First-principles data

Task: estimate the r²SCAN+rVV10 result for TaOF3 [Cmcm].
Answer: electrons per atom (filled shells, Ta 5d) 2.1, band centre from the valence band top (filled shells, Ta 5d) -3.63 eV, electrons per atom (filled shells, O 2p) 4.8, band centre from the valence band top (filled shells, O 2p) -1.99 eV, electrons per atom (filled shells, F 2p) 5.5 and band centre from the valence band top (filled shells, F 2p) -2.53 eV

Task: estimate the r2SCAN result for orthorhombic dichromium nitride [#60].
Answer: bulk over shear modulus 1.24, longitudinal sound speed 7.22 km/s, transverse sound speed 4.50 km/s, mean sound speed 4.96 km/s, Debye temperature 676 K and minimum lattice thermal conductivity 1.9 W/(m K)

Task: estimate the HSE06 result for tetragonal Cs<sub>4</sub>O<sub>5</sub>Re [#79].
Answer: theoretical band gap 1.97 eV

Q: What does r2SCAN give for Zr3Rh4Zn [R-3m]?
A: The interband ε2 (3 eV) is 17 and the interband ε2 (5 eV) is 13.

Task: estimate the GW (G0W0@r²SCAN) result for triclinic Cl<sub>2</sub>O<sub>3</sub>RbSeY [#2].
Answer: theoretical band gap 7.79 eV

Task: estimate the HSE06 result for NiGa2CrO6 [C2/c].
Answer: theoretical band gap 1.34 eV

Task: estimate the r2SCAN result for rhombohedral MgSb<sub>3</sub>Zn<sub>3</sub> [#148].
Answer: bulk modulus 42 GPa

Task: estimate the r2SCAN result for orthorhombic PdZn<sub>3</sub> [#59].
Answer: electrons per atom (filled shells, Pd 4d) 9.6, band centre from the Fermi level (filled shells, Pd 4d) -3.54 eV, electrons per atom (filled shells, Zn 3d) 10 and band centre from the Fermi level (filled shells, Zn 3d) -7.74 eV

Q: What does r2SCAN give for hexagonal SiSrZn [#194]?
A: The field gradient Vzz (Sr) is -1.45 ×10²¹ V/m², the field gradient's asymmetry (Sr) is 0.00, the quadrupole coupling size (Sr) is 10.7 MHz, the highest NQR line (Sr) is 1.78 MHz, the field gradient Vzz (Zn) is 11.9 ×10²¹ V/m² and the field gradient's asymmetry (Zn) is 0.00.

Q: What does r2SCAN give for tetragonal Ru<sub>4</sub>SnY<sub>5</sub> [#123]?
A: The nearest neighbours (Y–Ru) is 2.90 Å and the nearest neighbours (Y–Sn) is 3.29 Å.

Task: estimate the r²SCAN+rVV10 result for monoclinic C<sub>15</sub>H<sub>17</sub>NO<sub>5</sub>S<sub>2</sub> [#4].
Answer: hole mass (at 2° from a) 27 m_e and hole mass (along b) 46 m_e

Q: What does r2SCAN give for Sr2Au4GeSi3 [P-4m2]?
A: The nearest neighbours (Au–Si) is 2.47 Å, the nearest neighbours (Au–Ge) is 2.61 Å and the nearest neighbours (Sr–Au) is 3.36 Å.